DFT (LDA) predicts that $\mathrm{P_{S}}$ (site 3 of 3) in Sc$_6$GeS$_5$ (C2/m) (1 in 20) (remark: doubtful: it includes the strain energy of another functional's geometry) has a substitution energy of 1.04 eV.
PET-OMat-S (machine-learned potential) predicts that $\mathrm{Co_{Ni}}$ in Nb$_3$Ni (Pm$\bar{3}$n) (1 in 8) has a substitution energy of 0.17 eV.
r2SCAN+rVV10+SOC predicts that $\mathrm{In_{Au}}$ in Mg$_2$PdAu$_4$Zn (P4/mmm) (1 in 16) (remark: doubtful: it includes the strain energy of another functional's geometry) has a substitution energy of 0.27 eV.
HSE06+D3(BJ) gives $\mathrm{Bi_{Se}}$ (next to 1 Sn and 2 Zr) in ZrSnS$_2$Se$_2$ (C2/m) (1 in 8) a substitution energy of 1.40 eV.
r2SCAN+rVV10 gives $\mathrm{Ge_{B}}$ in SrYBS$_4$ (P2$_1$/m) (1 in 4) a substitution energy of 2.17 eV.
DFT (r2SCAN) gives $\mathrm{Ti_{Hf}}$ in HfCuSn (P4/nmm) (1 in 8) (remark: doubtful: it includes the strain energy of another functional's geometry) a substitution energy of 0.25 eV.
hybrid DFT (HSE06) predicts that $\mathrm{As_{Ti}}$ in ilmenite-type zinc metatitanate (1 in 8) has a substitution energy of 7.56 eV.
DFT (LDA) predicts that $\mathrm{Cd_{Al}}$ in BiAlO$_3$ (P4mm) (1 in 8) (remark: doubtful: it includes the strain energy of another functional's geometry) has a substitution energy of 7.18 eV.
DFT (LDA) predicts that $\mathrm{Au_{Co}}$ in HfFeCo$_4$ (F$\bar{4}$3m) (1 in 16) (remark: doubtful: it includes the strain energy of another functional's geometry) has a substitution energy of 0.91 eV.
SevenNet-l3i5 (machine-learned potential) gives $\mathrm{Ta_{As}}$ in Cu$_3$AsS$_4$ (P$\bar{4}$3m) (1 in 4) a substitution energy of -2.66 eV.
DFT-PBEsol gives $\mathrm{Mg_{Cu}}$ in chalcopyrite copper gallium telluride (under +2% of biaxial strain in the (001) plane, 1 in 8) a substitution energy of -0.46 eV.
rMS-RPBEl predicts that S substituting for O (next to 1 Fe) in K2NaFeO3 (Cmme) (1 in 12) (remark: doubtful: it includes the strain energy of another functional's geometry) has a substitution energy of 1.13 eV.
DFT-PBEsol predicts that $\mathrm{Si_{Ge}}$ in Mg$_2$Cu$_3$Ge (R$\bar{3}$m) (1 in 4) has a substitution energy of -0.27 eV.
DFT (r2SCAN) predicts that Sn substituting for In (site 1 of 5) in In5AlP4Sb2 (P1) (1 in 20) (remark: doubtful) has a substitution energy of 0.90 eV.
r2SCAN+SOC predicts that $\mathrm{Cd_{Ti}}$ in CaTi$_2$O$_4$ (Cmcm) (1 in 12) (remark: doubtful: it includes the strain energy of another functional's geometry) has a substitution energy of 4.05 eV.
r2SCAN+SOC predicts that $\mathrm{Cd_{Ga}}$ in Ta$_5$GaSi$_2$ (Fmmm) (1 in 4) (remark: doubtful: it includes the strain energy of another functional's geometry) has a substitution energy of 2.22 eV.
hybrid DFT (HSE06) predicts that Hg substituting for Cd in cinnabar-type CdTe (P3121) (1 in 12) (remark: doubtful: it includes the strain energy of another functional's geometry) has a substitution energy of 0.63 eV.
DFT-PBEsol predicts that $\mathrm{Y_{Pa}}$ in protactinium diphosphide (P4/nmm) (1 in 8) has a substitution energy of 0.09 eV.
vdW-DF3-opt2 gives $\mathrm{Au_{Pd}}$ (site 1 of 4) in Hf$_2$Pd$_9$Sn (P4/mmm) (1 in 18) (remark: doubtful: it includes the strain energy of another functional's geometry) a substitution energy of 0.78 eV.
DFT (r2SCAN) gives $\mathrm{Zn_{Ga}}$ (3-fold site) in Ba$_2$Sr$_3$InGa$_5$ (P$\bar{6}$m2) (1 in 20) a substitution energy of 0.45 eV.
hybrid DFT (HSE06) gives $\mathrm{Co_{Ru}}$ in LaYRuPd (F$\bar{4}$3m) (1 in 8) a substitution energy of 1.24 eV.
optB88-vdW predicts that vanadium incorporated on the W sublattice (next to 2 S and 4 Se) in TaW$_3$S$_5$Se$_3$ (Pm) (1 in 6) (remark: doubtful: it includes the strain energy of another functional's geometry) has a substitution energy of -0.33 eV.
hybrid DFT (HSE06) predicts that $\mathrm{Cu_{Ir}}$ in IrRh (R$\bar{3}$m) (1 in 16) (remark: doubtful: it includes the strain energy of another functional's geometry) has a substitution energy of 0.17 eV.
DFT (r2SCAN) gives $\mathrm{Cl_{Se}}$ (site 1 of 4) in ordered Mg$_{0.25}$Cd$_{0.75}$Se$_{0.5}$Te$_{0.5}$ (P3m1) (1 in 12) (remark: doubtful) a substitution energy of 0.69 eV.
PET-MAD-S 1.6 (machine-learned potential) gives $\mathrm{Cd_{In}}$ in SrHg$_2$In$_2$ (I4/mmm) (1 in 10) a substitution energy of 0.13 eV.
mBEEF gives $\mathrm{Lu_{Mg}}$ in spinel magnesium orthogermanate (1 in 8) (remark: doubtful: it includes the strain energy of another functional's geometry) a substitution energy of 1.10 eV.
DFT-PBEsol predicts that Al substituting for In (next to 1 N) in In4NPAs2 (Pmm2) (1 in 16) has a substitution energy of -1.04 eV.
DFT-PBEsol gives $\mathrm{P_{N}}$ (next to 2 Ga and 2 In) in ordered In$_{0.2}$Ga$_{0.8}$N (Imm2) (1 in 15) a substitution energy of 1.80 eV.
hybrid DFT (HSE06) predicts that $\mathrm{Ta_{Nb}}$ in NbMo$_4$ (I4/m) (1 in 5) (remark: doubtful: it includes the strain energy of another functional's geometry) has a substitution energy of -0.19 eV.
DFT (r2SCAN) gives $\mathrm{Ta_{V}}$ in Zr$_2$V$_3$Ir (R$\bar{3}$m) (1 in 12) a substitution energy of 0.20 eV.
SevenNet-l3i5 (machine-learned potential) predicts that $\mathrm{In_{Sn}}$ (site 5 of 5) in ordered Sn$_{0.3125}$Ge$_{0.6875}$ (Pm) (1 in 10) has a substitution energy of 0.21 eV.
DFT (r2SCAN) predicts that $\mathrm{N_{O}}$ (next to 1 Cd and 5 Mg) in ordered Mg$_{0.75}$Cd$_{0.25}$O (Cmmm) (1 in 16) has a substitution energy of 5.45 eV.